First-principles data

Au2NiIn in I-4m2, in the unit cell of Au2AgIn by HSE06 → magnetic moment 0.24 μB/atom
CsKAg2ZrS4 in P2 by r2SCAN+D3(BJ)-ATM → calculated smallest direct gap 2.827 eV
WReTeSe3 in Pmn21 by rVV10 → formation energy -0.13 eV/atom
TaRh2 in Cmmm, ε_biax = -0.8% in the (001) plane by PET-OMAD-S (machine-learned potential) (remark: without LO-TO splitting) → highest zone-center phonon 228 cm-1
AlB2N2P in I-4m2 by PBEsol → bulk modulus 217 GPa
InGa3Te3Se in P3m1, ε_biax = +1.5% in the (0001) plane by r2SCAN+D3(BJ) → lattice constant a 4.120 Å, lattice constant c 16.83 Å, density 5.274 g/cm³, mean distance to the nearest neighbour 2.599 Å, shortest distance from Se to its first shell of neighbours 2.667 Å, longest distance from Se to its first shell of neighbours 2.667 Å
VPt3 in Pm-3m, -1.5% uniaxial strain along [001] by PBEsol → lowest optical phonon at the zone centre (negative if imaginary) 111.2 cm⁻¹
SrMgCu2Si2 in P-3m1 by LDA → formation energy -0.34 eV/atom
Y2Hf2O7 in C2/m by PBEsol → calculated band gap 4.33 eV
LiZn2AlO4 in I-42m by EV93 → calculated band gap 2.99 eV
RbMg4Bi3 in P4/mmm by PBEsol+D3 (remark: doubtful: it includes the strain energy of another functional's geometry) → formation energy -0.37 eV/atom
IrNiGe4 in P4/mmm by LDA → density of states within about 0.4 eV of the Fermi level 0.333 states/eV per atom
La2AuSi in Pmmm by PBEsol (remark: without LO-TO splitting) → highest zone-center phonon 224 cm-1
HfSnS3Se in Pm by evGW@r2SCAN → calculated smallest direct gap 2.091 eV
Ga7Sb5As2 in R3m by PBE0+SOC → calculated band gap 0.53 eV
Na2AcLaSe4 in P2/m by PBEsol → lowest optical phonon at the zone centre (negative if imaginary) 45.35 cm⁻¹, mean electronic relative permittivity 5.896, long-wavelength refractive index (mean over directions) 2.428